- bare Ta(110), reaction aniline → NHPh* + H* (by N-H scission), 1.23 nm² cell, gas at 10 Pa: transition-state theory on rev-vdW-DF2//r2SCAN+rVV10 (remark: this method missed its lab check on sticking probabilities; with estimated vibrations) log10[k(250 °C)/s⁻¹] for the adsorbed precursor state reacting 7.7